Task: estimate the PET-OMat-S (machine-learned potential) result for ordered Hf0.25Zr0.5Ti0.25Si [Pm] (-1% uniaxial strain parallel to [001]).
Answer: volume 16.8 Å³/atom

Task: estimate the GGA-PBEsol result for sodium gold zinc oxide (NaAuZnO2) [I4mm] (at 7.5 GPa).
Answer: lattice constant a 3.276 Å, lattice constant c 12.06 Å, density 8.147 g/cm³, mean distance to the nearest neighbour 1.971 Å and mean distance from the Au site to its 5 nearest neighbours 2.357 Å

Q: What does rigid-ion Morse (force field) give for strontium scandium zirconium oxide (SrSc2ZrO6) [R32] (remark: without LO-TO splitting)?
A: The highest zone-center phonon frequency is 843 cm-1.

Task: estimate the MACE-MPA-0 (machine-learned potential) result for InCa2PO2 [I4/mmm] (remark: without LO-TO splitting).
Answer: highest zone-center phonon frequency 419 cm-1